Simulation summary

We ran ωB97M-V//r²SCAN+rVV10 on the reaction Zr* + 4 F* + 2 NMe3(g) → Zr vacancy + ZrF4(NMe3)2(g) at a top Zr atom (originally bonded to 6 F; already out on the surface, 6.4 Å from its lattice site) on surface-fluorinated monoclinic ZrO2(-111) (F coverage: 18.0 atoms/nm²) (1.33 nm² cell of a rebuilt version of the surface) (remark: not checked against measurements; the surface has many rebuilt forms, and lower ones may exist; the surface is metastable, as it has a lower form) and found that its overall reaction energy per removed atom is 0.33 eV.

When the etch reaction ZrF4(s) + 2 PEt3(g) → ZrF4(PEt3)2(g) of bulk ZrF4 (C2/c) is calculated with rev-vdW-DF2//r²SCAN+rVV10 (remark: only r2SCAN+rVV10 has a lab check's verdict), the overall reaction energy per removed atom is 0.30 eV.

We ran rev-vdW-DF2//r²SCAN+rVV10 on the reaction Al* + 3 F* + CH3SH(g) → Al vacancy + AlF2(SCH3)(g) + HF(g) at a top Al atom (originally bonded to 3 F and 3 O) on fluorinated α-Al2O3 (0001) surface with an F coverage of 10.2 nm⁻² (1.37 nm² cell of a rebuilt version of the surface) (remark: r2SCAN+rVV10 missed its lab check on which materials etch; the surface has many rebuilt forms, and lower ones may exist) and found that its overall reaction energy per removed atom is 4.78 eV.

We ran HSE06-D3(BJ)//r²SCAN+rVV10 on the etch reaction GaF3(s) + CH3CN(g) → GaF3(CH3CN)(g) of bulk crystalline GaF3 (R-3c) (remark: only r2SCAN+rVV10 has a lab check's verdict) and found that its overall reaction energy per removed atom is 1.33 eV.